First-principles data

When PbLa2Br2 [R-3m] (no spin) is calculated with r2SCAN+rVV10, the atomic volume is 39.2 A^3/atom.
We ran HSE06 on Sr2Si5N8 [Pmn21] and found that its calculated E_gap is 4.46 eV. As measured, it has an optical gap of 4.4 eV (approximate, reflection spectrum).
We ran HSE06 on cubic BaZrO3 [Pm-3m] and found that its calculated E_gap is 4.69 eV. In experiments on BaZrO3 (Pm-3m), the band gap is 5.33 eV (cubic perovskite).
When a (111)-oriented CaMn3V4O12 surface [Im-3] is calculated with r2SCAN, the surface energy per unit area is 1.47 J m-2.
When Ti2TaMo2 [R-3m] is calculated with r2SCAN, the bulk modulus K is 184 GPa.
We ran diffusion Monte Carlo on cohesion (with LDA's fixed nodes) on Li6NBr3 [P21/c] and found that its E_coh (DMC) is 3.12 eV per atom.
We ran r2SCAN on a (001)-oriented YSc2O4 surface [Cmcm] and found that its surface energy per unit area is 1.39 J m-2.
When Na2ZrTeO6 [P21/c] is calculated with r2SCAN+rVV10, the bulk modulus K is 133 GPa.